{"formula": "orthorhombic Au3Bi (100) surface", "sg": "Pmmn", "case": "4.6 Å film", "xc": "MS2", "remark": "doubtful", "density of states within about 0.2 eV of the Fermi level [states/eV per atom]": 0.318}